First-principles data

According to rev-vdW-DF2, the tetragonal intermetallic Pd₄Au₄Ag(100) surface (space group I4/mmm) (12.7 Å thick) has a near-Fermi-level density of states (DOS, window half-width ≈ 0.2 eV) of 0.780 states/eV per atom.
At the SOGGA level, a thin (111)-oriented layer of intermetallic Y₂FeGa₆ (around 15 Å in thickness, indices relative to the ordered structure's axes, outermost Ga exchanged for In) shows a near-Fermi-level density of states (DOS, window half-width ≈ 0.2 eV) of 0.496 states/eV per atom, a degree of spin polarisation around E_F of -38.91 % and a highest spin moment of any atom of 2.134 Bohr magnetons.
According to r2SCAN+SOC, tetragonal lanthanum bismuth telluride La₂BiTe (space group I4₁/amd) has a near-Fermi-level density of states (DOS, window half-width ≈ 0.2 eV) of 0.501 states/eV per atom.
According to r²SCAN, Ru3CuAl6 (space group Amm2) has a near-Fermi-level density of states (DOS, window half-width ≈ 0.2 eV) of 0.330 states/eV per atom.
At the LDA level, the monoclinic intermetallic CaMgAuIn(110) surface (space group C2/m) (8.2 Å thick) shows a near-Fermi-level density of states (DOS, window half-width ≈ 0.2 eV) of 0.664 states/eV per atom.
At the r2SCAN+SOC level, the (110) surface of Ca2PtPd (space group Fm-3m) (7.3 Å film) (remark: doubtful) shows a near-Fermi-level density of states (DOS, window half-width ≈ 0.2 eV) of 0.292 states/eV per atom.
At the r²SCAN level, the orthorhombic intermetallic ScZnIn₂(001) surface (space group Cmcm) (12.4 Å thick) shows a near-Fermi-level density of states (DOS, window half-width ≈ 0.2 eV) of 0.680 states/eV per atom.
At the HSE06 level, the monoclinic intermetallic Ag₄CuAl₃(110) surface (space group P2/m) (12.3 Å thick) shows a near-Fermi-level density of states (DOS, window half-width ≈ 0.2 eV) of 0.246 states/eV per atom.
At the r2SCAN+rVV10 level, tetragonal intermetallic BaScSn (space group P4/nmm) shows a near-Fermi-level density of states (DOS, window half-width ≈ 0.2 eV) of 1.142 states/eV per atom.
According to LDA+U, the tetragonal intermetallic MgNd₂Ni₂(100) surface (space group P4/mbm) (3.7 Å thick) has a near-Fermi-level density of states (DOS, window half-width ≈ 0.2 eV) of 0.701 states/eV per atom, a degree of spin polarisation around E_F of 16.00 % and a highest spin moment of any atom of 2.966 Bohr magnetons.
According to r²SCAN, a thin (001)-oriented layer of lead telluride Pb₈Te (roughly 10 Å in thickness, outermost Pb sites occupied by Sn) has a near-Fermi-level density of states (DOS, window half-width ≈ 0.2 eV) of 0.489 states/eV per atom.
At the HSE06 level, hexagonal intermetallic ScAuGa (space group P6₃/mmc) shows a near-Fermi-level density of states (DOS, window half-width ≈ 0.2 eV) of 0.365 states/eV per atom.
At the HISS level, the hexagonal intermetallic TaNiGa(101̄0) surface (space group P6̄2m) (16.3 Å thick) shows a near-Fermi-level density of states (DOS, window half-width ≈ 0.2 eV) of 0.495 states/eV per atom.
According to r2SCAN+SOC, orthorhombic intermetallic La₃Zn₂Sn₂ (space group Immm) has a near-Fermi-level density of states (DOS, window half-width ≈ 0.2 eV) of 0.715 states/eV per atom.
At the GGA-PBEsol level, the tetragonal intermetallic CrNi₅(110) surface (space group P4/mmm) (8.6 Å thick) (remark: doubtful) shows a near-Fermi-level density of states (DOS, window half-width ≈ 0.2 eV) of 1.576 states/eV per atom, a degree of spin polarisation around E_F of -46.91 % and a highest spin moment of any atom of 2.214 Bohr magnetons.
According to HSE06, the monoclinic lanthanum aluminum silicide La₂AlSi(110) surface (space group P2₁/m) (10.0 Å thick) has a near-Fermi-level density of states (DOS, window half-width ≈ 0.2 eV) of 0.449 states/eV per atom.
At the LDA level, the (100) surface of tetragonal VO₂ (vanadium dioxide) (space group I4/m) (5.0 Å thick) shows a near-Fermi-level density of states (DOS, window half-width ≈ 0.2 eV) of 0.586 states/eV per atom, a degree of spin polarisation around E_F of 90.56 % and a highest spin moment of any atom of 1.379 Bohr magnetons.
At the GGA-PBEsol level, the monoclinic intermetallic Co₂PtNi₈(001) surface (space group C2/m) (5.4 Å thick) shows a near-Fermi-level density of states (DOS, window half-width ≈ 0.2 eV) of 1.410 states/eV per atom, a degree of spin polarisation around E_F of -68.80 % and a highest spin moment of any atom of 2.007 Bohr magnetons.
At the GGA-PBEsol level, a thin (110)-oriented layer of intermetallic ScHfZn₂ (roughly 9 Å in thickness, outermost Hf sites occupied by Y) shows a near-Fermi-level density of states (DOS, window half-width ≈ 0.2 eV) of 1.049 states/eV per atom.
At the r2SCAN+rVV10 level, the (100) surface of CaPtGe (space group Imm2) (10.8 Å film) shows a near-Fermi-level density of states (DOS, window half-width ≈ 0.2 eV) of 0.385 states/eV per atom.
According to SOGGA, the monoclinic intermetallic Pd₈Cu₂In(100) surface (space group C2/m) (6.6 Å thick) has a near-Fermi-level density of states (DOS, window half-width ≈ 0.2 eV) of 1.000 states/eV per atom.
At the HSE06 level, the (001) surface of NbPtSi (space group Pnma) (14.7 Å film) shows a near-Fermi-level density of states (DOS, window half-width ≈ 0.2 eV) of 0.500 states/eV per atom.
According to r²SCAN, the tetragonal hafnium niobium silicide HfNb₂Si₂(100) surface (space group P4/mbm) (6.8 Å thick) has a near-Fermi-level density of states (DOS, window half-width ≈ 0.2 eV) of 0.966 states/eV per atom.
According to BEEF-vdW, the hexagonal ZrPo(101̄0) surface (space group P6₃/mmc) (16.3 Å thick) has a near-Fermi-level density of states (DOS, window half-width ≈ 0.2 eV) of 0.684 states/eV per atom.
According to GGA-PBEsol, the monoclinic calcium iridium boride Ca₃Ir₂B(100) surface (space group C2/c) (9.0 Å thick) has a near-Fermi-level density of states (DOS, window half-width ≈ 0.2 eV) of 0.546 states/eV per atom.
At the GGA-PBEsol level, the monoclinic lanthanum tungsten molybdenum carbide La₂WMoC₃(010) surface (space group Cm) (8.5 Å thick) shows a near-Fermi-level density of states (DOS, window half-width ≈ 0.2 eV) of 0.509 states/eV per atom.
According to optB88-vdW, a thin (112̄0)-oriented layer of hafnium zirconium bismuth antimonide HfZrBiSb (roughly 10 Å in thickness, outermost Bi sites occupied by Pb) has a near-Fermi-level density of states (DOS, window half-width ≈ 0.2 eV) of 0.709 states/eV per atom.
At the N12 level, the monoclinic intermetallic RhAu₃Cu₄(100) surface (space group C2/m) (6.0 Å thick) (remark: doubtful) shows a near-Fermi-level density of states (DOS, window half-width ≈ 0.2 eV) of 0.403 states/eV per atom.
According to vdW-DF-C09, the (110) surface of Mo8Cr (space group I4/mmm) (13.1 Å film) has a near-Fermi-level density of states (DOS, window half-width ≈ 0.2 eV) of 0.793 states/eV per atom.
According to GGA-PBEsol, the (100) surface of tetragonal CoSn₂ (cobalt distannide) (space group I4/mcm) (6.3 Å thick) has a near-Fermi-level density of states (DOS, window half-width ≈ 0.2 eV) of 0.757 states/eV per atom.
At the GGA-PBEsol level, Co2Ni3Al2 (space group C2/m) shows a near-Fermi-level density of states (DOS, window half-width ≈ 0.2 eV) of 0.899 states/eV per atom, a degree of spin polarisation around E_F of -39.24 % and a highest spin moment of any atom of 1.325 Bohr magnetons.
According to GGA-PBEsol, the (100) surface of orthorhombic UBC (uranium borocarbide) (space group Cmcm) (9.0 Å thick) has a near-Fermi-level density of states (DOS, window half-width ≈ 0.2 eV) of 1.261 states/eV per atom.